First-principles data

We ran r2SCAN on ScMgPt2Al2 [P-3m1] and found that its interband ε2 at 0.5 eV is 66, its interband ε2 at 0.75 eV is 44, its interband ε2 at 1 eV is 27, its interband ε2 at 1.25 eV is 15, its interband ε2 at 1.5 eV is 12 and its interband ε2 at 2 eV is 13.
We ran r2SCAN on Mg4Au2Sn [R-3m] and found that its average atomic basin volume of magnesium from Bader analysis is 7.0 Å³, its average atomic basin volume of gold from Bader analysis is 42.0 Å³ and its average atomic basin volume of tin from Bader analysis is 34.0 Å³.